DFT results

## InGaZnO4 (P2/m, no. 10), rhodium dopant on a gallium site, Ga and Zn ordered in rows, charge -1, spin 1/2, about Cs symmetry, nucleus: Rh with 5 O at 2.07 to 2.25 Å, part of the defect and with the most spin
DD-PBE0 on HSE06 geometries results
remark: transition-metal guests' couplings missed their lab check; the orbital term is left out, and may be large
isotropic ¹⁰³Rh hyperfine coupling a: 8.85 MHz
anisotropic ¹⁰³Rh hyperfine constant b (A∥ = a + 2b): -22.0 MHz